formula & symmetry & system & method & shortest interatomic distance to As at the core in charge state -1 [Å] & Löwdin charge on As at the dislocation core in charge state -1 [e] & separation between the most favourable binding site and the centre of the dislocation core in charge state -1 [Å] & percentage excess in Voronoi volume, in the pristine core, at its preferred site in charge state -1 [%] \\
\hline
Ge & Fd-3m & As on Ge's site at the 90° Shockley partial, Burgers vector 1/6⟨112⟩, line along ⟨110⟩, glide plane (111), core structure: glide set, with the single-period reconstruction, one defect per 16.1 Å of line & r2SCAN & 2.46 & -0.03 & 1.2 & 0.8 \\